DFT results

Compound & Space group & System & Functional & Volume [Å^3/atom] \\
\hline
MoPt2-type Pt$_2$W & - & - & EAM (force field) & 16.1 \\
CdZn3Se4 & Pmm2 & - & DFT (LDA) & 23.0 \\
AcLi$_2$NaP$_2$ & #164 & biaxially strained by -1.5% in the (0001) plane & DFT (r2SCAN) & 19.9 \\
HfCo2Ga & Fm-3m & - & DFT (r2SCAN) & 13.4 \\